crystal & symmetry & theory & net magnetization [Bohr magnetons per atom] \\
\hline
monoclinic AlVSe4 & P2/m, monoclinic & optB88-vdW & 0.1 \\
cubic PdFe15 & Pm-3m, cubic & OFR2 & 2.3 \\